| Formula | Space group | Theory | Remark | Result |
|---|---|---|---|---|
| Bi2Fe2Al2O9 | Pbam | r2SCAN+U | - | formation enthalpy -2.15 eV/atom |
| CdAg<sub>2</sub>Cs<sub>3</sub>F<sub>9</sub> | #164 | r2SCAN meta-GGA | - | d<sub>NN</sub>(Ag–F) 2.21 Å; d<sub>NN</sub>(Cd–F) 2.22 Å; d<sub>NN</sub>(Cs–F) 3.13 Å |
| RuAgF<sub>6</sub> | #163 | r2SCAN meta-GGA | - | VB1–VB2 splitting in the spin channel of the VBM 0.00 eV |
| C<sub>7</sub>H<sub>8</sub>O<sub>3</sub> | #2 | r2SCAN+rVV10 | - | formation enthalpy -0.34 eV/atom |
| VLiCl<sub>4</sub> | #2 | HSE06 hybrid DFT | - | calculated direct band gap 2.72 eV |
| Er<sub>2</sub>TbNa<sub>3</sub>S<sub>6</sub> | #12 | HSE06 hybrid DFT | 4f levels left out | calculated energy gap 3.22 eV |
| Ca6In5Ge | Cmmm | r2SCAN meta-GGA | - | spectral reflectance R(λ) at 450 nm 54 %; spectral reflectance R(λ) at 550 nm 59 %; spectral reflectance R(λ) at 633 nm 67 %; spectral reflectance R(λ) at 650 nm 68 % |
| PtCuBa<sub>2</sub>O<sub>6</sub> | #164 | r2SCAN+U | - | ε<sub>2</sub> at 3 eV excluding the intraband (Drude) term 1.9; ε<sub>2</sub> at 5 eV excluding the intraband (Drude) term 5.1 |